First-principles data

We ran rev-vdW-DF2 on hexagonal ordered GaTe0.5Se0.5 [P6_3mc] and found that its bulk elastic modulus is 27 GPa.

We ran optB88-vdW on trigonal Ga2 Pt1 Zn1 [P-3m1] and found that its formation energy per atom is -0.33 eV/atom.

When zinc-blende ZnS is calculated with PET-OMat-S (machine-learned potential), the total-energy difference E − E_P63mc is -0.30 meV/atom.

When tetragonal Co3 Fe1 Mn1 Ni3 [P-4m2] (+3.6% isotropic strain within the (001) plane) is calculated with PBEsol, the mean atomic volume is 10.9 Å³ per atom.

When trigonal ordered W0.125Mo0.875N [P3m1] is calculated with PBE, the mean atomic volume is 10.2 Å³ per atom.

We ran optB88-vdW on hexagonal close-packed lithium ([11-20] axis strained uniaxially by +2%) and found that its lowest optical-branch frequency at the BZ center (negative for an imaginary mode) is 110.9 1/cm.

When willemite-II silicon nitride [I-43d] (+2% isotropic strain within the (001) plane) is calculated with r²SCAN+rVV10 (remark: doubtful), the harmonic average of the effective mass of holes over crystal directions is 1.337 m₀.

When tetragonal Fe1 Ga2 Te4 [P-42m] is calculated with HSEsol (remark: not the ground state), the magnetization M is 0.57 μB/atom.

When TiMo [R-3m] (at 6 GPa) is calculated with revTPSS, the theoretical electronic band gap is 0.00 eV.

We ran r2SCAN on trigonal C2 Hf2 Si1 Zr1 [P3m1] and found that its electronic density of states near the Fermi level (within about 0.2 eV) is 0.246 states/eV per atom.

We ran r2SCAN on cubic Al2 Co1 Ru1 [Fm-3m] and found that its mean atomic volume is 12.3 Å³ per atom.

When wurtzite AlSb [P63mc] is calculated with r²SCAN+D3(BJ)-ATM+SOC, the C33 is 121.8 GPa and the C44 is 25.64 GPa.

When hexagonal Al1 Co6 W1 [P-6m2] is calculated with PBE (remark: doubtful), the magnetization M is 0.61 μB/atom.

When γ-indium monoselenide is calculated with LDA (remark: doubtful: it includes the strain energy of another functional's geometry), the total-energy difference E − E_P-6m2 is -0.67 meV/atom.

When Ag2Cd [I4/mmm] (+1.5% biaxial strain in the (001) plane) is calculated with PBEsol, the lowest optical-branch frequency at the BZ center (negative for an imaginary mode) is 122.3 1/cm.

We ran GW (G0W0@PBE) on hexagonal ordered In0.5Ga0.5Se [P6_3mc] and found that its theoretical electronic band gap is 1.12 eV.

We ran MACE-MPA-0 (machine-learned potential) on Ga2NP [P-4m2] and found that its C44 is 43.43 GPa, its Poisson's ratio (Hill) is 0.306, its calculated Vickers hardness (empirical relation) is 5.371 GPa, its aggregate compressional wave velocity V_P is 5.176 km/s, its shear sound speed (polycrystalline) is 2.735 km/s and its Debye temperature from elastic constants is 360.5 K.

We ran PBE on rhombohedral La1 Mg2 Ni9 [R-3m] and found that its electronic density of states near the Fermi level (within about 0.4 eV) is 1.045 states/eV per atom.

We ran PBE+D2 on NbMo [P2/m] and found that its formation energy per atom is -0.07 eV/atom.

We ran PET-MAD-S 1.6+D3(BJ) (machine-learned potential) on cubic Ba2 O6 Pb1 Sn1 [Fm-3m] (+1% isotropic strain within the (001) plane) and found that its lowest optical-branch frequency at the BZ center (negative for an imaginary mode) is -99.20 1/cm.

When trigonal H3 I1 Sr2 [P-3m1] ([1-100] axis strained uniaxially by -1%) is calculated with PET-OMat-S (machine-learned potential), the mean atomic volume is 20.0 Å³ per atom.

When cubic F3 Nb1 Rb1 [Pm-3m] (under 12 GPa) is calculated with vdW-DF-cx, the electronic density of states near the Fermi level (within about 0.2 eV) is 0.955 states/eV per atom.

When trigonal Al1 In2 Pb1 Sr2 [P3m1] is calculated with PBE, the lattice constant a is 4.976 Å, the mass density is 5.744 g/cm3, the average nearest-neighbor distance ⟨d_NN⟩ is 3.102 Å, the shortest center-to-vertex distance in the Pb coordination polyhedron is 3.055 Å and the longest Pb–neighbour distance in the first coordination sphere is 3.419 Å.

We ran PBEsol on a two-dimensional structure of SnS2 (tin disulfide) and found that its electron affinity is 5.20 eV.